GGA-PBE run on Pb2SnTiO6 (Pmm2, No. 25) finished: enthalpy of formation = -1.80 eV atom⁻¹
r2SCAN meta-GGA run on ZrOTe (F-43m) finished: enthalpy of formation = -0.98 eV atom⁻¹
PBE+D3(BJ) run on Nb4S6SeTe (P3m1, No. 156) finished: enthalpy of formation = -1.02 eV atom⁻¹
DFT-LDA run on In3SbSeTe5 (Cm, No. 8) (remark: doubtful: it includes the strain energy of another functional's geometry) finished: enthalpy of formation = -0.19 eV atom⁻¹
GGA-PBE run on GeSn5N8 (Pm) finished: enthalpy of formation = 0.33 eV atom⁻¹
GGA-PBEsol run on Zr3TiSe8 (Pmm2) finished: enthalpy of formation = -1.15 eV atom⁻¹
GGA-PBE run on niobium mononitride (NbN) (P63mc, No. 186) finished: enthalpy of formation = -0.79 eV atom⁻¹ [measured: NbN (phase not stated): formation enthalpy -236.4 kJ/mol (298.15 K)]
MACE-MPA-0 (machine-learned potential) run on silver niobium oxide (AgNbO3) (P4/mbm, No. 127) finished: enthalpy of formation = -1.91 eV atom⁻¹
MACE-MPA-0 (machine-learned potential) run on La2Au4AgGa (R-3m, No. 166) finished: enthalpy of formation = -0.63 eV atom⁻¹
GGA-PBE run on YZnTlC2 (P-4m2, No. 115) finished: enthalpy of formation = 0.83 eV atom⁻¹
DFT-LDA run on Cd2Zn2S3Se (P3m1, No. 156) finished: enthalpy of formation = -0.71 eV atom⁻¹
SevenNet-0 (machine-learned potential) run on MgZnTe2 (Cm, No. 8) finished: enthalpy of formation = -0.69 eV atom⁻¹
PET-OMat-S (machine-learned potential) run on WSiC2 (P-4m2, No. 115) finished: enthalpy of formation = 0.40 eV atom⁻¹
r2SCAN meta-GGA run on Ba3Ti2SnO9 (Cmmm, No. 65) finished: enthalpy of formation = -3.06 eV atom⁻¹
r2SCAN meta-GGA run on strontium aluminum niobate (Sr2AlNbO6) (P4/mmm, No. 123) (remark: doubtful: it includes the strain energy of another functional's geometry) finished: enthalpy of formation = -3.21 eV atom⁻¹
GGA-PBEsol run on BaCa2PAs (P4mm) finished: enthalpy of formation = -1.00 eV atom⁻¹